FeSbTe (P21/c, #14); DFT-r2SCAN; formation energy: -0.01 eV per atom